First-principles data

Q: What does PBEsol give for Al diffusion along the symmetrical [1-10] tilt boundary (Σ = 3, (112) boundary plane) in face-centred cubic Cu (remark: the same calculation in r2SCAN missed its lab check)?
A: The E(substitutional Al) − E(most stable Al state there) is 0.00 eV, the energy of the Al–vacancy complex on Cu sites above the most stable Al configuration there is 0.87 eV and the ΔE of the Al interstitial or interstitialcy vs. the most stable Al configuration there is 1.32 eV.

Task: estimate the RPBE result for Al diffusion along the Σ5(310)[001] symmetric tilt GB in bcc Mo (remark: the same calculation in r2SCAN missed its lab check).
Answer: E(substitutional Al) − E(most stable Al state there) 0.00 eV and ΔE of the Al interstitial or interstitialcy vs. the most stable Al configuration there 1.57 eV

Q: What does PBEsol give for interfacial diffusion of Al at the Rh(111)/α-quartz SiO2(0001) coincidence interface with O termination (coincidence-site match of 13:4 surface cells, θ = 13.9°, SiO2 strain -1.5%, -1.5%) (remark: the same calculation in r2SCAN missed its lab check; an idealized interface)?
A: The E(substitutional Al) − E(most stable Al state there) is 0.00 eV.

Task: estimate the r2SCAN result for diffusion of Al along the (11-23)[1-100] symmetric tilt GB in hcp Ru (remark: this method missed its lab check).
Answer: E(substitutional Al) − E(most stable Al state there) 0.00 eV, energy of the Al–vacancy complex on Ru sites above the most stable Al configuration there 1.57 eV and ΔE of the Al interstitial or interstitialcy vs. the most stable Al configuration there 1.69 eV